Simulation summary

formula  symmetry  method  static dielectric constant κ
ZnIn2SnO6  R3  r²SCAN  13
Dy<sub>3</sub>CuSnS<sub>7</sub>  P6<sub>3</sub>, #173  r²SCAN  15
BaMgVF<sub>6</sub>  P-31c, #163  r²SCAN+U and HSE06  6
bonshtedtite (sodium iron carbonophosphate)  -  r²SCAN+U and HSE06  7
FePdTeO<sub>6</sub>  P4<sub>2</sub>nm, #102  PBEsol+U  21
Ba<sub>2</sub>ScInS<sub>5</sub>  Cmc2<sub>1</sub>, #36  r²SCAN and r²SCAN+rVV10  14
BaMn(SeO4)2  R-3  r²SCAN+U and HSE06  9
CdCrF<sub>6</sub>  R-3, #148  r²SCAN+U and HSE06  7